Q: What does r²SCAN+rVV10 give for Li2CdSnS4 (C2221)?
A: The E_f is -0.97 eV/atom.

Task: estimate the r²SCAN+U+rVV10 result for Ni₅O₈ (R3̄m).
Answer: E_f -0.88 eV/atom

Task: estimate the DFT-r2SCAN result for CsLaTaNbO₇ (Cm).
Answer: E_f -3.17 eV/atom

Q: What does DFT-r2SCAN give for La₂AlP₃ (Pnma)?
A: The E_f is -1.44 eV/atom.

Task: estimate the DFT-r2SCAN result for Ti7TaAu8 (P4mm).
Answer: E_f -0.43 eV/atom

Q: What does DFT-r2SCAN give for Hf₁₀Pt₃B₁₇ (Cmcm)?
A: The E_f is -1.06 eV/atom.

Q: What does DFT-r2SCAN give for Pt4In3Ga (P21/m)?
A: The E_f is -0.65 eV/atom.

Q: What does r²SCAN+rVV10 give for HfSi₃S₈ (P2₁)?
A: The E_f is -0.99 eV/atom.

Q: What does DFT-r2SCAN give for Nb₄Rh₁₇Te₄ (Cm)?
A: The E_f is -0.52 eV/atom.

Task: estimate the DFT-r2SCAN result for TiMnIrAl (I-4m2).
Answer: E_f -0.74 eV/atom

Task: estimate the DFT-r2SCAN result for Cs4PbMg3I12 (R-3m).
Answer: E_f -1.39 eV/atom

Q: What does PBE0 give for Cs₂NaYH₆ (Fm3̄m)?
A: The E_f is -0.34 eV/atom.

Task: estimate the r²SCAN+rVV10 result for Hf3GaGe4Te (I-4m2).
Answer: E_f -0.60 eV/atom

Q: What does DFT-r2SCAN give for HfSiO (Cmcm)?
A: The E_f is -1.81 eV/atom.

Task: estimate the DFT-r2SCAN result for Ba7Ta6O21 (R-3m).
Answer: E_f -3.27 eV/atom

Task: estimate the r²SCAN+rVV10 result for PbMo₃S₆ (P6̄m2).
Answer: E_f -0.84 eV/atom

Q: What does DFT-r2SCAN give for Fe₃GaSe₂ (P6₃/mmc)?
A: The E_f is -0.21 eV/atom.

Task: estimate the DFT-r2SCAN result for NiFe₈Te₈ (Cmm2).
Answer: E_f -0.11 eV/atom

Task: estimate the DFT-r2SCAN result for Cs₂MgZrO₄ (I4̄).
Answer: E_f -2.68 eV/atom

Q: What does r²SCAN+D4 give for Bi2Pt2AuTe4 (Pbca)?
A: The E_f is -0.19 eV/atom.

Q: What does DFT-r2SCAN give for NaTl₄Nb₃O₁₄ (R3̄m)?
A: The E_f is -1.89 eV/atom.

Q: What does r²SCANh give for V₂RuOs₂Te (I4/mmm)?
A: The E_f is -0.25 eV/atom.

Task: estimate the DFT-r2SCAN result for KCr₁₅S₂₄ (P2/m).
Answer: E_f -1.01 eV/atom

Q: What does DFT-r2SCAN give for Ir₃₁Cu (Pm3̄m) (NM calculation)?
A: The E_f is 0.01 eV/atom.